First-principles data

Task: estimate the PBEsol result for a substitutional copper impurity at the ruthenium site (Cu_{Ru}) in RuIrCo₃ [Cm] (25% Cu).
Answer: density of states within about 0.4 eV of the Fermi energy 1.436 states/eV per atom, spin polarization near the Fermi level -10.51 %, total spin magnetic moment of the cell 11.96 Bohr magnetons and largest local magnetic moment (spin contribution) 1.342 Bohr magnetons

Q: What does MACE-MPA-0+D3(BJ) (machine-learned potential) give for ordered Hf₀.₅Ti₀.₅O₂ [P2/c]?
A: The V/N is 12.8 Å3/atom.

Task: estimate the HSE06 result for ordered PbS₀.₅Te₀.₂₅Se₀.₂₅ [Fmm2].
Answer: calculated band gap Eg 0.97 eV

Q: What does PBE give for the RuMo(112̄0) surface [R3̄m] (5.5 Å film)?
A: The average nearest-neighbor distance ⟨dNN⟩ is 2.595 Å, the height difference between the highest and lowest nuclei in the film is 3.738 Å and the separation of the closest pair of atoms is 2.584 Å.

Q: What does LDA give for the (11-20) surface of Si2CGe [P3m1] (5.1 Å film) (remark: doubtful: it includes the strain energy of another functional's geometry)?
A: The surface energy γ is 0.82 J m⁻².

Task: estimate the PBEsol result for a neutral N vacancy in TiNbCN [P4/mmm] (32-atom cell, from the pure elements) (remark: doubtful).
Answer: defect formation energy 2.69 eV

Task: estimate the revPBE+D3(BJ) result for the ordered CdS₀.₂₅Se₀.₇₅(010) surface [Cm] (8.5 Å film).
Answer: electron affinity 4.00 eV

Task: estimate the HSE03 result for TiVP₄O₁₄ [P1].
Answer: calculated band gap Eg 2.60 eV

Task: estimate the PET-OMAD-S (machine-learned potential) result for ordered MgCl₁.₅Br₀.₅ [P6̄m2] (remark: without LO-TO splitting).
Answer: ω_max(Γ) 347 cm-1

Task: estimate the r2SCAN result for a slab model of the (101̄0) surface of AgTiGe (about 12 Å thick (on the ordered crystal's own axes), with Pd for the outermost Ag).
Answer: density of states within about 0.2 eV of the Fermi energy 0.492 states/eV per atom, spin polarization near the Fermi level 38.51 % and largest local magnetic moment (spin contribution) 0.903 Bohr magnetons

When bulk HfO2 (monoclinic, P21/c) is measured, the band gap is 5.7 eV.
Q: What does PBE give for the o-hafnium oxide(100) surface [Pca2₁] (7.9 Å film)?
A: The calculated band gap Eg is 4.11 eV.

Q: What does PBE give for the Hf₂ZrC₃(001) surface [Immm] (4.9 Å film) (remark: doubtful: it includes the strain energy of another functional's geometry)?
A: The surface energy γ is 3.79 J m⁻².

Q: What does r2SCAN0 give for a substitutional antimony impurity at the manganese site (Sb_{Mn}) in Mg₃MnTe₄ [P4̄m2] (1 in 4)?
A: The calculated HOMO-LUMO gap is 1.808 eV, the total spin magnetic moment of the cell is 4 Bohr magnetons and the largest local magnetic moment (spin contribution) is 4.515 Bohr magnetons.

Q: What does PBE give for neutral antisite sulfur on the tin sublattice (S_{Sn}) (next to 6 S) in ordered SnS₁.₇₅Se₀.₂₅ [R3m] (24-atom cell, from the pure elements)?
A: The defect formation energy is 3.02 eV.

Q: What does PBEsol give for the TiNbO₄(010) surface [Cmmm] (13.5 Å film)?
A: The density of states within about 0.2 eV of the Fermi energy is 0.564 states/eV per atom.

Q: What does PBE+D3(BJ) give for the ordered Sn₀.₂₅Si₀.₂₅Ge₀.₅(112̄0) surface [R3m] (8.2 Å film, hydrogen-capped)?
A: The ionization potential is 4.53 eV.

Task: estimate the PBEsol result for the rock-salt zirconium carbide(001) surface (14.0 Å film).
Answer: density of states within about 0.2 eV of the Fermi energy 0.133 states/eV per atom

Task: estimate the PBE result for the (10-11) surface of BaGe3 [P63/mmc] (7.7 Å film) (remark: doubtful).
Answer: density of states within about 0.2 eV of the Fermi energy 0.306 states/eV per atom

Task: estimate the r2SCAN+rVV10 result for a substitutional zinc impurity at the aluminum site (Zn_{Al}) in AgSb₂AlTe₅ [P3m1] (1 in 4).
Answer: density of states within about 0.4 eV of the Fermi energy 0.212 states/eV per atom

Measurements on undoped YNbO4 (C2/c) find an optical gap of 4.3 eV (luminescence excitation spectrum).
Task: estimate the HSE06@PBE result for a substitutional hydrogen impurity at the oxygen site (H_{O}) (4-fold site) in yttrium niobate (YNbO₄) [P2/c] (1 in 16).
Answer: calculated largest spacing between adjacent energy levels near the Fermi level 4.006 eV, calculated HOMO-LUMO gap 1.046 eV, total spin magnetic moment of the cell 1 Bohr magnetons and largest local magnetic moment (spin contribution) 0.419 Bohr magnetons

Q: What does MACE-MPA-0+D3(BJ) (machine-learned potential) give for CaSn₃Se₂S₂ [P4/mmm]?
A: The heat of formation is -0.93 eV per atom.

Q: What does PBEsol give for AgCu₂Sn [Pmm2]?
A: The density of states within about 0.4 eV of the Fermi energy is 0.268 states/eV per atom.

Q: What does r2SCAN give for LuNaSSe [I4₁md]?
A: The V/N is 22.5 Å3/atom.

Q: What does PBE give for B substituting for C in Ti2C [C2/m] (1 in 12)?
A: The substitutional energy is 1.17 eV.